We ran DFT (r2SCAN) on an H atom (neighbours Zn at 1.59 Å (which has 3 O), In at 2.19 Å (5 O); nearest O at 2.51 and 2.69 Å) at an O vacancy holding two H (charge 0; as two H on metals; the missing O was bonded to 1 Ga and 3 Zn; nearest metals Zn at 1.9 Å, Zn at 2.0 Å, Zn at 2.5 Å, Ga at 3.2 Å and Zn at 3.3 Å) in amorphous In-Ga-Zn oxide (In:Ga:Zn = 2:1:3) (remark: such values missed their lab check, which had only other elements; a learned potential made the glass) and found that its ²H quadrupolar coupling constant (C_Q) is 0.056 MHz and its electric field gradient asymmetry parameter is 0.30.

We ran HSE06 on r2SCAN geometries on an H atom (neighbours Ga at 1.64 Å (which has 3 O), Zn at 1.89 Å (4 O); nearest O at 2.64 and 2.66 Å) at an O vacancy holding one H (charge +1; as H on metal; the missing O was bonded to 1 Ga and 3 Zn; nearest metals Ga at 1.8 Å, Zn at 2.1 Å, Zn at 2.4 Å, Zn at 2.5 Å and In at 3.2 Å) in amorphous indium gallium zinc oxide with an atomic ratio of In:Ga:Zn = 3:2:1 (remark: such values missed their lab check, which had only other elements; a learned potential made the glass) and found that its ²H quadrupolar coupling constant (C_Q) is 0.068 MHz and its electric field gradient asymmetry parameter is 0.28.

We ran LAK on r2SCAN geometries on an H atom (of a hydroxyl; nearest O at 1.004 and 1.68 Å; its O has Zn at 1.94 Å (which has 5 O), In at 2.05 Å (6 O), In at 2.52 Å (6 O)) at interstitial H (charge -1; as a hydroxyl; nearest metals Ga at 2.3 Å, Zn at 2.5 Å, In at 2.6 Å, Ga at 3.1 Å and In at 3.1 Å) in amorphous indium gallium zinc oxide with an atomic ratio of In:Ga:Zn = 2:3:1 (remark: such values missed their lab check, which had only other elements; a learned potential made the glass; metals trap two of the electrons, and in HSE06 such forms are almost never as stable as charge +1; includes a lasting rearrangement of the glass) and found that its ²H quadrupolar coupling constant (C_Q) is 0.177 MHz and its electric field gradient asymmetry parameter is 0.05.

We ran LAK on r2SCAN geometries on an H atom (of a hydroxyl; nearest O at 0.990 and 1.84 Å; its O has Zn at 2.02 Å (which has 4 O), Zn at 2.06 Å (4 O), In at 2.20 Å (5 O)) at interstitial H (charge +1; as a hydroxyl; nearest metals Zn at 2.4 Å, Zn at 2.4 Å, Zn at 2.6 Å, Zn at 2.6 Å and In at 2.6 Å) in amorphous In-Zn oxide (In:Zn = 1:3) (remark: such values missed their lab check, which had only other elements; a learned potential made the glass) and found that its ²H quadrupolar coupling constant (C_Q) is 0.219 MHz and its electric field gradient asymmetry parameter is 0.06.

We ran DFT (r2SCAN) on an H atom (of a hydroxyl; nearest O at 0.985 and 1.91 Å; its O has In at 2.17 Å (which has 5 O), Zn at 2.18 Å (5 O), In at 2.36 Å (5 O)) at interstitial H (charge -1; as a hydroxyl; nearest metals Zn at 2.5 Å, Zn at 2.5 Å, In at 2.6 Å, In at 2.9 Å and In at 3.1 Å) in amorphous In-Zn mixed oxide with a molar In-to-Zn ratio of 1:1 (remark: such values missed their lab check, which had only other elements; a learned potential made the glass; it may ionize in a larger cell; metals trap two of the electrons, and in HSE06 such forms are almost never as stable as charge +1; includes a lasting rearrangement of the glass) and found that its ²H quadrupolar coupling constant (C_Q) is 0.239 MHz and its electric field gradient asymmetry parameter is 0.03.

When an H atom (neighbours Ga at 1.56 Å (which has 3 O); nearest O at 2.44 and 2.55 Å) at an O vacancy with one H 2.9 Å away (charge -1; as H on metal; the missing O was bonded to 3 Ga; the metals nearest to the vacant site are Ga at 1.6 Å, Ga at 1.6 Å, Ga at 2.1 Å, Ga at 3.4 Å and Ga at 3.4 Å) in amorphous Ga-Zn mixed oxide with a molar Ga-to-Zn ratio of 5:1 is calculated with DFT (r2SCAN) (remark: such values missed their lab check, which had only other elements; a learned potential made the glass; metals trap two of the electrons), the ²H quadrupolar coupling constant (C_Q) is 0.071 MHz and the electric field gradient asymmetry parameter is 0.04.

We ran LAK on r2SCAN geometries on an H atom (neighbours Zn at 1.62 Å (which has 3 O), Zn at 1.69 Å (3 O); nearest O at 2.41 and 2.56 Å) at an O vacancy with one H 2.9 Å away (charge -1; as H on metal; the missing O was bonded to 1 Ga and 2 Zn; the metals nearest to the vacant site are Ga at 1.5 Å, Zn at 1.7 Å, Zn at 1.8 Å, Zn at 2.7 Å and Ga at 3.3 Å) in amorphous indium gallium zinc oxide with an atomic ratio of In:Ga:Zn = 1:3:6 (remark: such values missed their lab check, which had only other elements; a learned potential made the glass; metals trap two of the electrons, and in HSE06 such forms are almost never as stable as charge +1) and found that its ²H quadrupolar coupling constant (C_Q) is 0.078 MHz and its electric field gradient asymmetry parameter is 0.28.

When an H atom (of a hydroxyl; nearest O at 0.987 and 1.87 Å; its O has In at 2.17 Å (which has 6 O), In at 2.25 Å (6 O), In at 2.25 Å (5 O)) at interstitial H (charge +1; as a hydroxyl; nearest metals In at 2.6 Å, In at 2.7 Å, In at 2.7 Å, In at 2.8 Å and In at 2.8 Å) in amorphous In-Zn mixed oxide with a molar In-to-Zn ratio of 5:1 is calculated with DFT (r2SCAN) (remark: such values missed their lab check, which had only other elements; a learned potential made the glass), the ²H quadrupolar coupling constant (C_Q) is 0.228 MHz and the electric field gradient asymmetry parameter is 0.02.

We ran DFT (r2SCAN) on an H atom (of a hydroxyl; nearest O at 0.978 and 1.98 Å; its O has Ga at 1.83 Å (which has 4 O), Ga at 2.03 Å (6 O)) at interstitial H (charge -1; as a hydroxyl; nearest metals Ga at 2.3 Å, Ga at 2.5 Å, Ga at 2.7 Å, Ga at 2.8 Å and Ga at 3.0 Å) in amorphous Ga2O3 (remark: such values missed their lab check, which had only other elements; a learned potential made the glass; metals trap two of the electrons; includes a lasting rearrangement of the glass) and found that its ²H quadrupolar coupling constant (C_Q) is 0.251 MHz and its electric field gradient asymmetry parameter is 0.12.

When an H atom (neighbours Zn at 1.60 Å (which has 3 O), In at 1.96 Å (4 O); nearest O at 2.53 and 2.81 Å) at an O vacancy holding one H (charge -1; as H on metal; the missing O was bonded to 3 In and 1 Zn; nearest metals Zn at 1.7 Å, In at 1.9 Å, In at 2.7 Å, Zn at 3.1 Å and In at 3.2 Å) in amorphous indium gallium zinc oxide with an atomic ratio of In:Ga:Zn = 5:1:6 is calculated with LAK on r2SCAN geometries (remark: such values missed their lab check, which had only other elements; a learned potential made the glass; metals trap two of the electrons, and in HSE06 such forms are almost never as stable as charge +1), the ²H quadrupolar coupling constant (C_Q) is 0.083 MHz and the electric field gradient asymmetry parameter is 0.06.

We ran DFT (r2SCAN) on an H atom (neighbours Zn at 1.61 Å (which has 3 O), Ga at 1.90 Å (5 O); nearest O at 2.55 and 2.55 Å) at an O vacancy with one H 2.2 Å away (charge -1; as H on metal; the missing O was bonded to 1 In, 1 Ga and 1 Zn; the metals nearest to the vacant site are In at 1.6 Å, Ga at 1.7 Å, Zn at 2.5 Å, Zn at 2.7 Å and Ga at 3.7 Å) in glassy InGaZnO4 (remark: such values missed their lab check, which had only other elements; a learned potential made the glass; metals trap two of the electrons, and in HSE06 such forms are almost never as stable as charge +1) and found that its ²H quadrupolar coupling constant (C_Q) is 0.061 MHz and its electric field gradient asymmetry parameter is 0.32.

When an H atom (of a hydroxyl; nearest O at 0.968 and 2.25 Å; its O has Zn at 1.96 Å (which has 5 O), Zn at 2.02 Å (4 O), Zn at 2.03 Å (4 O)) at interstitial H (charge +1; as a hydroxyl; nearest metals Zn at 2.5 Å, Zn at 2.6 Å, Zn at 2.6 Å, Zn at 2.7 Å and Zn at 2.9 Å) in amorphous In-Zn mixed oxide with a molar In-to-Zn ratio of 1:2 is calculated with LAK on r2SCAN geometries (remark: such values missed their lab check, which had only other elements; a learned potential made the glass), the ²H quadrupolar coupling constant (C_Q) is 0.289 MHz and the electric field gradient asymmetry parameter is 0.02.

When an H atom (neighbours Zn at 1.66 Å (which has 3 O), Zn at 1.76 Å (4 O), Zn at 2.22 Å (4 O); nearest O at 2.39 and 2.55 Å) at interstitial H (charge -1; as H on metal; nearest metals Zn at 1.7 Å, Zn at 1.8 Å, Zn at 2.2 Å, Zn at 2.7 Å and Zn at 2.7 Å) in amorphous In-Zn oxide (In:Zn = 1:5) is calculated with HSE06 on r2SCAN geometries (remark: such values missed their lab check, which had only other elements; a learned potential made the glass; usually not the lowest form at this charge), the ²H quadrupolar coupling constant (C_Q) is 0.049 MHz and the electric field gradient asymmetry parameter is 0.66.

We ran HSE06 on r2SCAN geometries on an H atom (neighbours In at 1.83 Å (which has 4 O), In at 1.91 Å (5 O); nearest O at 2.88 and 2.95 Å) at an O vacancy holding one H (charge -1; as H on metal; the missing O was bonded to 3 In; nearest metals In at 1.8 Å, In at 2.0 Å, In at 3.0 Å, In at 3.5 Å and Zn at 3.5 Å) in amorphous In-Zn mixed oxide with a molar In-to-Zn ratio of 2:1 (remark: such values missed their lab check, which had only other elements; a learned potential made the glass; it may ionize in a larger cell; metals trap two of the electrons, and in HSE06 such forms are almost never as stable as charge +1; includes a lasting rearrangement of the glass) and found that its ²H quadrupolar coupling constant (C_Q) is 0.080 MHz and its electric field gradient asymmetry parameter is 0.05.

We ran DFT (r2SCAN) on an H atom (neighbours Zn at 1.63 Å (which has 3 O), Zn at 1.90 Å (3 O); nearest O at 2.60 and 2.67 Å) at an O vacancy holding one H (charge -1; as H on metal; the missing O was bonded to 1 Ga and 3 Zn; nearest metals Zn at 1.8 Å, Zn at 1.9 Å, Ga at 2.3 Å, Zn at 2.4 Å and Zn at 3.3 Å) in amorphous Ga-Zn mixed oxide with a molar Ga-to-Zn ratio of 1:2 (remark: such values missed their lab check, which had only other elements; a learned potential made the glass; metals trap two of the electrons, and in HSE06 such forms are almost never as stable as charge +1; includes a lasting rearrangement of the glass) and found that its ²H quadrupolar coupling constant (C_Q) is 0.061 MHz and its electric field gradient asymmetry parameter is 0.24.

When an H atom (neighbours Ga at 1.62 Å (which has 3 O), Ga at 1.78 Å (4 O); nearest O at 2.48 and 2.50 Å) at an O vacancy with one H 3.1 Å away (charge -1; as H on metal; the missing O was bonded to 2 Ga and 1 Zn; the metals nearest to the vacant site are In at 1.8 Å, Zn at 2.1 Å, Ga at 2.7 Å, In at 3.0 Å and Ga at 3.1 Å) in amorphous indium gallium zinc oxide with an atomic ratio of In:Ga:Zn = 1:1:2 is calculated with LAK on r2SCAN geometries (remark: such values missed their lab check, which had only other elements; a learned potential made the glass; it may ionize in a larger cell; metals trap two of the electrons, and in HSE06 such forms are almost never as stable as charge +1), the ²H quadrupolar coupling constant (C_Q) is 0.085 MHz and the electric field gradient asymmetry parameter is 0.21.

We ran LAK on r2SCAN geometries on an H atom (of a hydroxyl; nearest O at 0.979 and 2.10 Å; its O has Ga at 1.87 Å (which has 4 O), Zn at 2.06 Å (4 O), Ga at 2.32 Å (6 O)) at an O vacancy holding two H (charge +2; as one H on metal and a hydroxyl; the missing O was bonded to 2 Ga and 1 Zn; nearest metals Ga at 1.7 Å, Zn at 2.0 Å, Ga at 2.5 Å, Zn at 2.9 Å and Ga at 3.1 Å) in amorphous Ga-Zn mixed oxide with a molar Ga-to-Zn ratio of 2:1 (remark: such values missed their lab check, which had only other elements; a learned potential made the glass; includes a lasting rearrangement of the glass) and found that its ²H quadrupolar coupling constant (C_Q) is 0.254 MHz and its electric field gradient asymmetry parameter is 0.02.

When an H atom (of a hydroxyl; nearest O at 1.001 and 1.65 Å; its O has Ga at 1.89 Å (which has 5 O), Ga at 2.05 Å (5 O)) at interstitial H (charge +1; as a hydroxyl; nearest metals Ga at 2.4 Å, Ga at 2.4 Å, Zn at 2.6 Å, Zn at 2.7 Å and In at 2.8 Å) in amorphous In-Ga-Zn oxide (In:Ga:Zn = 1:2:1) is calculated with LAK on r2SCAN geometries (remark: such values missed their lab check, which had only other elements; a learned potential made the glass), the ²H quadrupolar coupling constant (C_Q) is 0.184 MHz and the electric field gradient asymmetry parameter is 0.10.

When an H atom (of a hydroxyl; nearest O at 1.042 and 1.46 Å; its O has In at 2.12 Å (which has 5 O), In at 2.25 Å (6 O), In at 2.44 Å (6 O)) at interstitial H (charge +1; as a hydroxyl; nearest metals In at 2.6 Å, In at 2.6 Å, In at 2.7 Å, In at 2.7 Å and In at 2.8 Å) in amorphous indium gallium zinc oxide with an atomic ratio of In:Ga:Zn = 5:1:3 is calculated with DFT (r2SCAN) (remark: such values missed their lab check, which had only other elements; a learned potential made the glass), the ²H quadrupolar coupling constant (C_Q) is 0.112 MHz and the electric field gradient asymmetry parameter is 0.11.

When an H atom (neighbours Ga at 1.64 Å (which has 2 O), Zn at 1.72 Å (3 O); nearest O at 2.44 and 2.52 Å) at an O vacancy holding one H (charge -1; as H on metal; the missing O was bonded to 2 Ga and 1 Zn; nearest metals Ga at 1.2 Å, Ga at 1.8 Å, Zn at 2.1 Å, Ga at 3.4 Å and Ga at 3.7 Å) in amorphous Ga-Zn mixed oxide with a molar Ga-to-Zn ratio of 1:1 is calculated with HSE06 on r2SCAN geometries (remark: such values missed their lab check, which had only other elements; a learned potential made the glass; metals trap two of the electrons), the ²H quadrupolar coupling constant (C_Q) is 0.080 MHz and the electric field gradient asymmetry parameter is 0.28.

We ran DFT (r2SCAN) on an H atom (of a hydroxyl; nearest O at 0.985 and 1.82 Å; its O has In at 2.27 Å (which has 5 O), In at 2.30 Å (4 O), In at 2.31 Å (5 O)) at an O vacancy holding two H (charge +2; as one H on metal and a hydroxyl; the missing O was bonded to 3 In; nearest metals In at 2.2 Å, In at 2.3 Å, In at 2.4 Å, In at 3.2 Å and In at 3.2 Å) in glassy In2O3 (remark: such values missed their lab check, which had only other elements; a learned potential made the glass) and found that its ²H quadrupolar coupling constant (C_Q) is 0.231 MHz and its electric field gradient asymmetry parameter is 0.06.

When an H atom (neighbours Ga at 1.53 Å (which has 3 O), In at 2.29 Å (6 O); nearest O at 2.57 and 2.59 Å; H at 2.00 Å) at an O vacancy holding two H (charge 0; as two H on metals; the missing O was bonded to 1 In and 2 Ga; nearest metals Ga at 2.0 Å, Ga at 2.1 Å, In at 2.4 Å, In at 2.9 Å and Ga at 3.6 Å) in amorphous In-Ga mixed oxide with a molar In-to-Ga ratio of 2:1 is calculated with DFT (r2SCAN) (remark: such values missed their lab check, which had only other elements; a learned potential made the glass), the ²H quadrupolar coupling constant (C_Q) is 0.089 MHz and the electric field gradient asymmetry parameter is 0.23.

When an H atom (neighbours Ga at 1.62 Å (which has 3 O), Ga at 1.80 Å (4 O); nearest O at 2.56 and 2.76 Å) at an O vacancy holding one H (charge -1; as H on metal; the missing O was bonded to 3 Ga; nearest metals Ga at 1.8 Å, Ga at 1.8 Å, Ga at 2.6 Å, Ga at 3.4 Å and Ga at 3.5 Å) in amorphous In-Ga mixed oxide with a molar In-to-Ga ratio of 1:5 is calculated with HSE06 on r2SCAN geometries (remark: such values missed their lab check, which had only other elements; a learned potential made the glass; metals trap two of the electrons, and in HSE06 such forms are almost never as stable as charge +1; includes a lasting rearrangement of the glass), the ²H quadrupolar coupling constant (C_Q) is 0.104 MHz and the electric field gradient asymmetry parameter is 0.03.

We ran HSE06 on r2SCAN geometries on an H atom (neighbours In at 1.77 Å (which has 4 O); nearest O at 2.40 and 2.43 Å; H at 2.25 Å) at an O vacancy holding two H (charge 0; as two H on metals; the missing O was bonded to 1 In, 1 Ga and 1 Zn; nearest metals Ga at 1.7 Å, Zn at 2.1 Å, In at 2.3 Å, Ga at 3.3 Å and Ga at 3.7 Å) in amorphous indium gallium zinc oxide with an atomic ratio of In:Ga:Zn = 1:4:1 (remark: such values missed their lab check, which had only other elements; a learned potential made the glass) and found that its ²H quadrupolar coupling constant (C_Q) is 0.053 MHz and its electric field gradient asymmetry parameter is 0.20.

When an H atom (neighbours In at 1.85 Å (which has 5 O), In at 1.97 Å (4 O); nearest O at 2.83 and 2.89 Å) at an O vacancy holding one H (charge -1; as H on metal; the missing O was bonded to 3 In and 1 Ga; nearest metals In at 2.1 Å, In at 2.2 Å, Ga at 2.5 Å, In at 2.7 Å and In at 3.6 Å) in amorphous In-Ga mixed oxide with a molar In-to-Ga ratio of 3:1 is calculated with LAK on r2SCAN geometries (remark: such values missed their lab check, which had only other elements; a learned potential made the glass; it may ionize in a larger cell; metals trap two of the electrons, and in HSE06 such forms are almost never as stable as charge +1), the ²H quadrupolar coupling constant (C_Q) is 0.067 MHz and the electric field gradient asymmetry parameter is 0.14.

We ran DFT (r2SCAN) on an H atom (neighbours Zn at 1.62 Å (which has 3 O), In at 2.00 Å (5 O); nearest O at 2.52 and 2.53 Å) at an O vacancy with one H 3.9 Å away (charge -1; as H on metal; the missing O was bonded to 2 In and 1 Zn; the metals nearest to the vacant site are Ga at 1.1 Å, Zn at 1.8 Å, Zn at 2.0 Å, In at 3.3 Å and Zn at 3.4 Å) in amorphous indium gallium zinc oxide with an atomic ratio of In:Ga:Zn = 3:1:1 (remark: such values missed their lab check, which had only other elements; a learned potential made the glass; it may ionize in a larger cell; metals trap two of the electrons, and in HSE06 such forms are almost never as stable as charge +1) and found that its ²H quadrupolar coupling constant (C_Q) is 0.055 MHz and its electric field gradient asymmetry parameter is 0.40.

When an H atom (neighbours In at 1.73 Å (which has 4 O); nearest O at 2.47 and 2.52 Å) at an O vacancy with one H 2.9 Å away (charge -1; as H on metal; the missing O was bonded to 2 In, 1 Ga and 1 Zn; the metals nearest to the vacant site are Ga at 1.6 Å, In at 1.9 Å, Zn at 2.3 Å, In at 2.3 Å and Zn at 3.0 Å) in amorphous indium gallium zinc oxide with an atomic ratio of In:Ga:Zn = 2:1:1 is calculated with HSE06 on r2SCAN geometries (remark: such values missed their lab check, which had only other elements; a learned potential made the glass; it may ionize in a larger cell; metals trap two of the electrons, and in HSE06 such forms are almost never as stable as charge +1), the ²H quadrupolar coupling constant (C_Q) is 0.061 MHz and the electric field gradient asymmetry parameter is 0.09.

We ran LAK on r2SCAN geometries on an H atom (neighbours Ga at 1.57 Å (which has 3 O), In at 2.18 Å (3 O); nearest O at 2.73 and 2.74 Å) at an O vacancy holding one H (charge -1; as H on metal; the missing O was bonded to 1 In and 2 Ga; nearest metals Ga at 1.8 Å, In at 2.1 Å, Ga at 2.4 Å, In at 3.0 Å and Ga at 3.6 Å) in amorphous In-Ga mixed oxide with a molar In-to-Ga ratio of 1:2 (remark: such values missed their lab check, which had only other elements; a learned potential made the glass; it may ionize in a larger cell; metals trap two of the electrons, and in HSE06 such forms are almost never as stable as charge +1) and found that its ²H quadrupolar coupling constant (C_Q) is 0.078 MHz and its electric field gradient asymmetry parameter is 0.17.

When an H atom (neighbours In at 1.92 Å (which has 5 O), In at 1.92 Å (4 O); nearest O at 2.52 and 2.71 Å) at an O vacancy holding one H (charge -1; as H on metal; the missing O was bonded to 3 In and 1 Ga; nearest metals Ga at 1.8 Å, In at 2.2 Å, In at 2.4 Å, In at 2.5 Å and Ga at 3.4 Å) in amorphous In-Ga-Zn oxide (In:Ga:Zn = 2:1:2) is calculated with HSE06 on r2SCAN geometries (remark: such values missed their lab check, which had only other elements; a learned potential made the glass; it may ionize in a larger cell; metals trap two of the electrons, and in HSE06 such forms are almost never as stable as charge +1; the sign means little, as η is near 1), the ²H quadrupolar coupling constant (C_Q) is -0.035 MHz and the electric field gradient asymmetry parameter is 0.94.

When an H atom (neighbours Ga at 1.73 Å (which has 5 O), Zn at 1.75 Å (4 O); nearest O at 2.50 and 2.67 Å) at an O vacancy with one H 2.8 Å away (charge -1; as H on metal; the missing O was bonded to 3 In; the metals nearest to the vacant site are In at 1.9 Å, In at 2.0 Å, In at 2.5 Å, In at 3.1 Å and In at 3.2 Å) in amorphous indium gallium zinc oxide with an atomic ratio of In:Ga:Zn = 4:2:3 is calculated with HSE06 on r2SCAN geometries (remark: such values missed their lab check, which had only other elements; a learned potential made the glass; metals trap two of the electrons, and in HSE06 such forms are almost never as stable as charge +1; the sign means little, as η is near 1), the ²H quadrupolar coupling constant (C_Q) is -0.041 MHz and the electric field gradient asymmetry parameter is 0.96.